Calculated properties

GdAg24InRh6F48 [P-1, triclinic] / DFT-r2SCAN / density: 6.47 g/cm3 / decomposition energy (negative if stable): 11 meV per atom / cohesive energy Ec: 3.50 eV per atom
ZrZn4 [Fm-3m, cubic] / revTPSS / density: 7.73 g/cm3 / DOS(EF): 0.27 per eV per atom
Ag7MgAl7TcF32 [P1] / DFT-r2SCAN / density: 4.70 g/cm3 / decomposition energy (negative if stable): 76 meV per atom / cohesive energy Ec: 4.63 eV per atom
AsTe [Fm-3m, cubic] / r²SCAN+rVV10 / density: 6.63 g/cm3 / decomposition energy (negative if stable): 125 meV per atom / cohesive energy Ec: 2.66 eV per atom / DOS(EF): 0.48 per eV per atom
Ni3Ga5GeSe12 [Cm] / r²SCAN+rVV10 / density: 5.39 g/cm3 / decomposition energy (negative if stable): 43 meV per atom / cohesive energy Ec: 3.68 eV per atom
ordered Cs0.75K0.25Au [P4/mmm, tetragonal] / r²SCAN+rVV10 / density: 7.34 g/cm3 / cohesive energy Ec: 2.61 eV per atom
titanium monoxide [Pmmn, orthorhombic] / DFT-r2SCAN / density: 4.96 g/cm3 / cohesive energy Ec: 6.51 eV per atom / DOS(EF): 0.127 per eV per atom; vs experiment: TiO (phase not stated): density = 4.9 g/cm³, cohesive energy = 1238.8 kJ/mol (standard enthalpy of atomisation at 298 K)
TlNi15CrSi7O32 [Cm] / r²SCAN+U / density: 5.66 g/cm3 / decomposition energy (negative if stable): 19 meV per atom